monoclinic ZrNbAl6 (C2/m, No. 12) | PBEsol | E_form -0.5 eV per atom
quaternary Heusler CrFeCoGa (F-43m) | OFR2 (remark: doubtful: it includes the strain energy of another functional's geometry) | E_form 0.1 eV per atom
BP (P63/mmc) | PET-OMat-S (machine-learned potential) | E_form 0.8 eV per atom; vs observed: BP (cubic, F-43m): formation enthalpy -115.5 kJ/mol (298 K)
monoclinic Ca3Sn2PbS6 (C2/m, No. 12) | SevenNet-0 (machine-learned potential) | E_form -1.3 eV per atom
cubic Lu3Al (Pm-3m, No. 221) | HSE06 (remark: doubtful: it includes the strain energy of another functional's geometry) | E_form -0.2 eV per atom
monoclinic Sc6Bi2PS3 (C2/m, No. 12) | SCAN (remark: doubtful: it includes the strain energy of another functional's geometry) | E_form -1.5 eV per atom
hexagonal LiBaBi (P-6m2, No. 187) | rev-vdW-DF2 | E_form -0.8 eV per atom
hexagonal Mg6PtGa2 (P-62m, No. 189) | PET-OMat-S (machine-learned potential) | E_form -0.3 eV per atom